Computed values

amorphous InGaZnO4 of low density (4.75 g/cm³), O atom (bonded to 1 In, 1 Ga and 2 Zn at 1.91 to 2.26 Å), defect-free, quenched sample 1 / HSE06 on r2SCAN geometries (remark: such values missed their lab check; a learned potential made the glass) / electric quadrupole coupling constant C_Q of the O-17 nucleus -3.15 MHz
NH2/NH-terminated β-Si3N4(0001) with 6.0 NH2 nm⁻² and 6.0 NH nm⁻², N atom (in Cl4H5HfN3Ta; bonded to H, Ta and Hf) of the adsorbed product of the step Hf-N-H* + TaCl5 → Hf-N-TaCl4* + HCl (earlier: HfCl4 binds at N-H and loses Cl as HCl, then NH3 replaces the grafted group's Cl with NH2, releasing HCl (three times)), coverage 0.67 per nm² / r2SCAN+rVV10 (remark: the product may have lower forms) / d(N–H) 1.01 Å / d(N–Ta) 1.90 Å / d(N–Hf) 2.16 Å / height along the surface normal, measured from the adsorbate-free slab's topmost heavy atom 1.2 Å
4H-SiC in #186, Be-for-C substitution (BeC), on the quasi-cubic site of C, net spin 0 μB at charge +2 and 1 μB at charge +1, in a metastable form at charge +1 / r2SCAN meta-GGA (remark: it has rearranged away from the named sites; one charge is never the lowest (negative U); this method missed its lab check) / double donor level (+2/+1) above Ev 1.01 eV / double donor level (+2/+1) below Ec 1.60 eV
amorphous SiO2 with 4.1 OH per nm², reaction O-H* + HfCp2Me2 → O-Hf(C5H5)2Me* + CH4 (HfCp2Me2 = bis(cyclopentadienyl)dimethylhafnium) at a full inhibitor layer of bis(dimethylamino)dimethylsilane (bound by SiMe2(NMe2)2 + H* → SiC4H12N* + C2H7N; 2.1 per nm²), 1.45 nm² cell / ωB97M-V//r2SCAN+rVV10 (remark: not checked against measurements; one patch of a glass that a learned potential made; the slab has a lower form) / ETS − E(separated reactants) 0.49 eV / activation barrier relative to the adsorbed state 1.46 eV / ETS(inhibited) − ETS(uninhibited), each at its best site 1.15 eV / E(adsorbed products) − E(separated reactants) -1.36 eV / reaction energy between isolated reactants and isolated products -1.87 eV
HF-adsorbed rutile TiO2(110) (surface density 5.2 HF nm⁻², no preadsorbed species), 1.15 nm² cell / r2SCAN+rVV10 (remark: a rebuilt layer, which a real surface needn't reach; sensitive to the slab's thickness) / mean Bader charge per added hydrogen atom bonded to 1 O 0.63 e / average H–O distance for added H with 1 bonded O neighbours 0.974 Å
amorphous oxide with a metal composition of In:Ga:Zn = 1:1:2, O atom (bonded to 2 In and 2 Zn; 3.57 Å from the defect) at an O vacancy holding one H (charge +1; as H on metal; the missing O was bonded to 2 In and 2 Zn; nearest metals Zn at 1.8 Å, In at 2.1 Å, In at 2.3 Å, Zn at 2.5 Å and In at 3.1 Å) / r2SCAN meta-GGA (remark: not checked against measurements; a learned potential made the glass; without the cell's charged background, about 0.2 eV higher per unit of positive charge; with the core hole its sign may differ) / O 1s BE shift (initial state only) vs. mean O BE of the defect-free film -0.19 eV / O 1s binding energy shift without final-state effects, relative to the same atom in the absence of the defect -0.01 eV
fluorinated (10-10)-oriented wurtzite ZnO, fluorine areal density 11.9×10¹⁴ cm⁻², reaction Zn(C2H5)2* → Zn vacancy + Zn(C2H5)2(g) at a top Zn atom (originally bonded to 4 F and 1 O), 1.34 nm² cell / RPBE//r2SCAN+rVV10 (remark: not checked against measurements; a state may be metastable; the surface is metastable, as it has a lower form) / E_des(etch product) -0.01 eV
the gas-phase dissociative electron attachment e⁻ + MgI(OH) → Mg(OH)⁻ + I / CCSD(T)//ωB97X-D3(BJ) (remark: not checked against measurements) / 0 K thermochemical threshold energy 2.27 eV
HfO2, tetragonal, S.G. P42/nmc, cation sites 12.5% La and 6.25% Mo, stress-free, one quasi-random Hf26La4Mo2O64 cell / r2SCAN meta-GGA (remark: not checked against measurements; the tetragonal cell is distorted, and is tetragonal only on average) / smallest pseudocubic lattice constant 5.144 Å / intermediate edge length of the pseudocubic cell 5.145 Å / length of the longest pseudocubic cell edge 5.337 Å
Co⁻ formation via the gas-phase ion-pair process Co(C2H4) + e → Co⁻ + C2H4⁺ + e / ωB97M-V//ωB97X-D3(BJ) (remark: not checked against measurements; unsure, as CCSD(T) disagrees; a ground state's spin is unsure; spin-contaminated) / 0 K thermochemical threshold energy 10.04 eV
the reaction Ru(Me-amd)(CO)2* → Ru(CO)2* + Me-amd* on Ru(10-11), Me-amd: N,N'-dimethylacetamidinate / rev-vdW-DF2 (remark: this method puts whole depositions too far uphill) / reaction energy at infinite separation of the adsorbed species -0.47 eV
amorphous In-Ga-Zn oxide (In:Ga:Zn = 3:1:2), In atom (bonded to 5 O at 2.01 to 2.26 Å), defect-free, quenched sample 4 / r2SCAN with semicore states (remark: such values missed their lab check, which had only other elements; a learned potential made the glass) / C_Q(¹¹⁵In) -409 MHz
gaseous Hf(OMe)4, name: tetramethoxohafnium / binary-encounter-Bethe (BEB) theory on Hartree-Fock orbitals with an ωB97M-V threshold (remark: not checked against measurements; Hartree-Fock's electronic state may differ from DFT's) / peak value of the total electron ionisation cross-section Q_ion 21.5 Å² / electron ionization (EI) cross-section peak energy 84 eV
O vacancy with 2 added H atoms near the amorphous SiO2/amorphous InGaZnO4 interface, 0.7 Å into the amorphous InGaZnO4 from interface 2 / HSE06 hybrid DFT (remark: one site in one model; a lower structure may be missing; the passivant doesn't stay bonded at the defect; binding against interstitial H probably comes from the glass's unlike sites, not an attraction; includes a wider rearrangement of the stack; an unsure charge correction; its depth differs with its charge; not checked against measurements) / binding energy of 2 H atoms relative to separate interstitials 4.1 Å into amorphous SiO2 (positive if bound), Fermi level in the middle of the amorphous InGaZnO4 band gap 1.42 eV
subsurface interstitial H under the ferromagnetic Ni(111) surface, 2.1 H atoms/nm², most stable site up to 2.15 Å deep / rev-vdW-DF2 / height of H relative to the top atomic plane of the clean surface -0.86 Å / H–Ni nearest-neighbour distance 1.73 Å / Bader charge on H -0.17 e / change in the slab's magnetic moment -0.7 μB
otherwise clean Si(001)-2×1, with one P atom in the nearest like top site that isn't bonded to the site, reaction PH2* → PH* + H* (decomposition of an adsorbed fragment; the group's H moves to a surface Si atom that is two bonds from its site, and its P atom bonds to a surface Si atom that is bonded to its site) at the two atoms of one dimer (Si-PH2 and Si-H), 2.36 nm² cell / transition-state theory on HSE06-D3(BJ)//r2SCAN+rVV10 (remark: r2SCAN+rVV10 missed its lab check on barriers; a bare dimer is flat rather than buckled in some state; a structure isn't fully relaxed; its electronic state is in doubt) / log10 k (k in s⁻¹) at 400 °C 5.4 / log10 k (k in s⁻¹) at 600 °C 7.0 / log10 k (k in s⁻¹) at 800 °C 8.0 / log10 k (k in s⁻¹) at 1000 °C 8.7
amorphous In-Ga-Zn oxide (In:Ga:Zn = 5:1:3), In atom (bonded to 5 O; 3.89 Å from the defect) at an O vacancy holding two H (charge 0; as two H on metals; the missing O was bonded to 3 In and 1 Zn; nearest metals In at 2.0 Å, In at 2.5 Å, Zn at 2.5 Å, In at 2.7 Å and In at 2.8 Å) / HSE06 on r2SCAN geometries (remark: such values missed their lab check, which had only other elements; a learned potential made the glass; includes a lasting rearrangement of the glass) / C_Q(¹¹⁵In) 250 MHz
amorphous Al2O3 with 7.2 OH per nm², reaction O-H* + Hf(NMe2)4 → O-Hf(NMe2)3* + HNMe2 (Hf(NMe2)4 = tetrakis(dimethylamido)hafnium) at a full inhibitor layer of acetic acid (bound by AcOH + OH* → C2H3O2* + H2O; 5.4 per nm²), 1.11 nm² cell, gas at 10 Pa / transition-state theory on rev-vdW-DF2//r2SCAN+rVV10 (remark: not checked against measurements; one patch of a glass that a learned potential made; the reference layer relaxed to a lower form; the slab has a lower form; with estimated vibrations) / Arrhenius activation energy of the reaction from the adsorbed state at 250 °C 2.11 eV / log10 of the rate constant from the adsorbed state in s⁻¹ at 250 °C -7.2 / log10 of the reactive uptake coefficient at 250 °C -22.8
O vacancy near the interface between monoclinic HfO2(001) and amorphous SiO2, HfO2 on top, 2.2 Å into the amorphous SiO2 from interface 1, total charge 0, reaction: Si-Si + H2O → Si-OH + H-Si / HISS (remark: one path at one site in one model; a route with other bond changes is lower; an end point may not be fully relaxed; not checked against measurements) / barrier for the forward reaction 1.70 eV / ETS − EFS 2.81 eV
electron-induced loss of a singly charged iodine cation from gas-phase CoI(CO)2 leaving neutral Co(CO)2 and 2 free electrons / CCSD(T)//ωB97X-D3(BJ) (remark: not checked against measurements; includes a large, rough spin-orbit shift) / 0 K thermochemical threshold energy 12.75 eV
the gas-phase dissociative ionization e⁻ + ZnHI → ZnI + H⁺ + 2 e⁻ / r2SCAN-D4//ωB97X-D3(BJ) (remark: not checked against measurements) / 0 K thermochemical threshold energy 16.79 eV
SiCl2CH3 adsorbed on Si-terminated ZrSi2(021) (axes c < a < b) / RPBE//rev-vdW-DF2 (remark: the same calculation in rev-vdW-DF2 missed its lab check) / formation energy relative to CH4(g), SiH4(g), HCl(g) and H2(g) -1.46 eV
TiN in #225, step edge parallel to [011] between (100) terraces, unreconstructed, one layer high, from the vicinal (5 -1 1) surface with terraces 7.4 Å wide, lowest-energy edge termination in PBEsol at midway chemical potentials, whose least coordinated atom is N with 3 neighbours, with 0.5 more N atoms per period than the crystal and its terraces would have / r2SCAN+rVV10 on rescaled PBEsol geometries (remark: such dipoles came out smaller than the few measured ones) / step dipole moment per repeat unit (positive when it reduces the work function) -0.647 D
amorphous oxide with a metal composition of In:Ga:Zn = 1:4:1, O atom (bonded to 3 Ga; 3.03 Å from the defect) at an O vacancy (charge +2; the missing O was bonded to 3 Ga; nearest metals Ga at 1.8 Å, Ga at 2.1 Å, Ga at 2.3 Å, In at 2.8 Å and Ga at 3.3 Å) / r2SCAN meta-GGA (remark: such values missed their lab check; a learned potential made the glass; includes a lasting rearrangement of the glass) / electric quadrupole coupling constant C_Q of the O-17 nucleus -4.95 MHz / EFG asymmetry parameter η 0.54
Al in Fm-3m / r2SCAN + Boltzmann transport with electron-phonon scattering / electron-phonon resistivity ρe-ph at T = 295 K 2.15 μΩ-cm / EMFP at 295 K (ρλ product / phonon-limited resistivity) 24.7 nm
S at the coincidence interface of Rh(111) with Ti-terminated TiN(111), one solute atom per 1.00 nm², matched at 16:13 surface cells, rotated by 13.9°, TiN strained by -0.4% and -0.4% / r2SCAN meta-GGA (remark: not checked against measurements; an idealized interface, with no sites tried inside the TiN; the conductor would break within itself first) / solute segregation energy to the free Rh fracture surface relative to a substitutional site in bulk Rh (negative if bound) -3.51 eV
an isolated pair of neutral F atoms, lowest electronic state found, head-on collision, by centre-of-mass energy / scalar-relativistic PBE0 (remark: not checked against measurements) / minimum internuclear distance at a collision energy of 1 eV 1.115 Å / minimum internuclear distance at a collision energy of 3 eV 1.052 Å / minimum internuclear distance at a collision energy of 10 eV 0.935 Å / minimum internuclear distance at a collision energy of 30 eV 0.791 Å / minimum internuclear distance at a collision energy of 100 eV 0.613 Å / minimum internuclear distance at a collision energy of 300 eV 0.4474 Å
pristine W(110), reaction Hf(OiPr)4 → C12H27HfO4* + H* (by C-H scission; Hf(OiPr)4 = tetraisopropoxohafnium) at a full inhibitor layer of butanethiol (bound by BuSH → C4H9* + S* + ½ H2; 2.7 per nm²), 1.48 nm² cell / r2SCAN+rVV10 (remark: not checked against measurements) / E(adsorbed products) − E(separated reactants) -0.87 eV
Al(CH3)3Cl* dissociation to Al(CH3)3* + Cl* at the (111) surface of copper / RPBE//rev-vdW-DF2 (remark: this method puts whole depositions too far uphill) / reaction energy at infinite separation of the adsorbed species 0.09 eV
Nb, interstitial O (O_i) diffusion, path: the lowest for long-range travel / DFT (PBEsol) (remark: an unconfirmed saddle; this method missed its lab check) / migration volume ΔVm = ∂Em/∂P 2.8 Å³
CoSi2 in #225, O atoms randomly occupying interstitial sites, 12.1 per 100 lattice sites, atoms at rest, averaged over directions / PBEsol + Kubo-Greenwood (remark: not checked against measurements) / ρ_res 187 μΩ-cm / residual resistivity per unit defect concentration 15 μΩ cm per % of sites
gaseous BMeCl, name: chloro(methyl)boron / ωB97M-V without VV10//ωB97X-D3(BJ) / μ_tot 1.34 D